We ran DFT (PBE) on U₂Si (space group #12) and found that its magnetic moment per atom is 0.00 Bohr magnetons per atom.
We ran r2SCAN+U on NiF3 (space group Fd-3m) and found that its density ρ is 3.20 g cm⁻³, its energy relative to competing phases is 46 meV per atom and its DOS at E_F is 0.25 per eV per atom.